Within HSE06 hybrid DFT, O-vacancy defect near the interface of an amorphous Al$_2$O$_3$ film on amorphous InGaZnO$_4$ (3.8 Å into the amorphous InGaZnO4 from interface 1, at a site bonded to 3 Ga) (remark: one site in one model; shallow levels aren't counted; a nearby site is lower; a lower state of another sort isn't counted; a lower structure may be missing) is found to have a stable charge state across the a-InGaZnO$_4$ band gap of 2 e.
Within r2SCAN meta-GGA, an O vacancy with added 2 F near the interface of amorphous SiO2 on amorphous InGaZnO4 (model 2) (5.7 Å into the amorphous SiO2 from interface 2) (remark: one site in one model; shallow levels aren't counted) is found to have a stable charge state across the a-InGaZnO$_4$ band gap of 0.00 e.